First-principles data

Task: estimate the r²SCAN+D3(BJ)-ATM result for cubic SeZn (+3% uniaxial strain along [001]).
Answer: strain energy 3.318 meV/atom and σ (uniaxial, tension positive) 1.636 GPa

Task: estimate the PET-OMat-S (machine-learned potential) result for AlFeNiTi (F-43m) (+4.5% biaxial strain in the (001) plane, other dimensions held).
Answer: strain energy 50.31 meV/atom and mean in-plane stress (negative in compression) 13.13 GPa

Q: What does PET-OMat-S (machine-learned potential) give for ceria (CeO2) (Fm-3m) (+0.8% uniaxial strain along [110])?
A: The strain energy is 0.411 meV/atom and the σ (uniaxial, tension positive) is 1.205 GPa.

Q: What does SCAN+rVV10 give for AlAsIn3P3 (Amm2) (+1.2% biaxial strain in the (010) plane)?
A: The strain energy is 2.464 meV/atom and the mean in-plane stress (negative in compression) is 1.682 GPa.

Task: estimate the r2SCAN meta-GGA result for ZrGeO4 (I41/a) (+4.5% biaxial strain in the (001) plane, other dimensions held).
Answer: strain energy 71.38 meV/atom and mean in-plane stress (negative in compression) 21.89 GPa

Q: What does AM05 give for RhSn2 (I4/mcm) (+2% biaxial strain in the (001) plane) (remark: doubtful)?
A: The strain energy is 11.06 meV/atom.

Q: What does DFT (PBEsol) give for Ga2AlN2P (Imm2) (+1.6% biaxial strain in the (001) plane)?
A: The strain energy is 3.820 meV/atom and the mean in-plane stress (negative in compression) is 2.942 GPa.

Task: estimate the DFT (PBEsol) result for AlO6Sb2Sc (R3m) (+0.75% shear strain between [1-100] and [0001]).
Answer: strain energy 0.054 meV/atom and shearing stress (τ) 0.180 GPa

Task: estimate the PET-OMat-S (machine-learned potential) result for scheelite GeHfO4 (+2.4% uniaxial strain along [100]).
Answer: strain energy 5.696 meV/atom and σ (uniaxial, tension positive) 7.302 GPa

Q: What does r2SCAN meta-GGA give for Be2S4SeZn3 (I-4m2) (+3.6% shear strain between [100] and [001])?
A: The strain energy is 4.181 meV/atom and the shearing stress (τ) is 2.065 GPa.

Q: What does PET-OMat-S (machine-learned potential) give for antiperovskite Mn4N (Pm-3m) (+1.5% uniaxial strain along [001], other dimensions held)?
A: The strain energy is 2.496 meV/atom and the σ (uniaxial, tension positive) is 5.019 GPa.

Task: estimate the r²SCAN+D3(BJ)-ATM result for CdB2O4 (Cccm) (-0.8% uniaxial strain along [100]).
Answer: strain energy 0.883 meV/atom and σ (uniaxial, tension positive) -3.796 GPa

Task: estimate the PET-MAD-S 1.6 (machine-learned potential) result for half-Heusler CoSbTi (+0.75% biaxial strain in the (001) plane).
Answer: strain energy 1.704 meV/atom and mean in-plane stress (negative in compression) 2.221 GPa

Task: estimate the rSCAN result for TaIrGe (F-43m) (+2% biaxial strain in the (110) plane).
Answer: strain energy 14.77 meV/atom and mean in-plane stress (negative in compression) 6.561 GPa

Task: estimate the r2SCAN meta-GGA result for orthorhombic Br3CsPb (+1.6% uniaxial strain along [010], other dimensions held).
Answer: strain energy 0.842 meV/atom and σ (uniaxial, tension positive) 0.434 GPa

Task: estimate the DFT (PBEsol) result for Cl2HgSb2Se2 (C2/m) (+2.4% biaxial strain in the (001) plane, other dimensions held).
Answer: strain energy 5.187 meV/atom and mean in-plane stress (negative in compression) 1.166 GPa

Task: estimate the DFT (PBEsol) result for ordered Ge0.125Si0.875 (Cm) (-2.4% biaxial strain in the (001) plane).
Answer: strain energy 14.01 meV/atom and mean in-plane stress (negative in compression) -4.672 GPa

Q: What does PET-OMat-S (machine-learned potential) give for wurtz-stannite CdCu2Se4Si (-1% uniaxial strain along [100])?
A: The strain energy is 0.454 meV/atom and the σ (uniaxial, tension positive) is -0.636 GPa.

Task: estimate the DFT (PBEsol) result for Al2O3 (R3m) (-1.5% biaxial strain in the (0001) plane).
Answer: strain energy 7.808 meV/atom and mean in-plane stress (negative in compression) -9.063 GPa

Task: estimate the DFT-LDA result for Na2NbO4Tl (I-42m) (-2% biaxial strain in the (001) plane).
Answer: strain energy 3.370 meV/atom and mean in-plane stress (negative in compression) -1.677 GPa

Task: estimate the SevenNet-0 (machine-learned potential) result for ordered Sc0.5In0.5N (P4/nmm) (+1.5% biaxial strain in the (001) plane, other dimensions held).
Answer: strain energy 6.856 meV/atom and mean in-plane stress (negative in compression) 5.725 GPa

Q: What does GFN1-xTB (tight binding) give for SnSi2Ge3 (I-4m2) (-2% uniaxial strain along [001])?
A: The strain energy is 1.796 meV/atom and the σ (uniaxial, tension positive) is -1.146 GPa.

Task: estimate the r²SCAN-L result for SrCaO4 (C2) (+3% biaxial strain in the (001) plane, other dimensions held).
Answer: strain energy 12.57 meV/atom and mean in-plane stress (negative in compression) 5.295 GPa

Task: estimate the DFT (PBEsol) result for Al2PSb (R3m) (+1.2% biaxial strain in the (0001) plane).
Answer: strain energy 2.989 meV/atom and mean in-plane stress (negative in compression) 1.612 GPa

Task: estimate the GFN1-xTB (tight binding) result for B3N2P (I-4m2) (+4.5% uniaxial strain along [100], other dimensions held).
Answer: strain energy 27.55 meV/atom and σ (uniaxial, tension positive) 23.82 GPa

Q: What does PET-MAD-S 1.6 (machine-learned potential) give for Cd2Pb2SSe3 (Pm) (+2.4% shear strain between [001] and [010])?
A: The strain energy is 0.886 meV/atom and the shearing stress (τ) is 0.476 GPa.

Q: What does SCAN give for 3C-AlN (+2% biaxial strain in the (001) plane)?
A: The strain energy is 7.684 meV/atom and the mean in-plane stress (negative in compression) is 5.784 GPa.

Q: What does revTPSS give for wurtzite TeZn (P6_3mc) (+5.4% shear strain between [1-100] and [11-20])?
A: The strain energy is 5.699 meV/atom and the shearing stress (τ) is 1.175 GPa.

Task: estimate the rigid-ion Morse (force field) result for CaMnSi2O6 (R-3) (-3% uniaxial strain along [11-20]).
Answer: strain energy 4.487 meV/atom and σ (uniaxial, tension positive) -3.797 GPa

Q: What does PET-MAD-S 1.6 (machine-learned potential) give for Cs2I6Po (I4/m) (+4.5% biaxial strain in the (001) plane, other dimensions held)?
A: The strain energy is 11.92 meV/atom and the mean in-plane stress (negative in compression) is 0.738 GPa.

Q: What does DFT (PBEsol) give for CsIrTe2 (R-3m) (+0.75% uniaxial strain along [0001])?
A: The strain energy is 0.240 meV/atom and the σ (uniaxial, tension positive) is 0.343 GPa.

Task: estimate the rev-vdW-DF2 result for S2Zr (R-3m) (+2% biaxial strain in the (0001) plane).
Answer: strain energy 8.406 meV/atom and mean in-plane stress (negative in compression) 2.873 GPa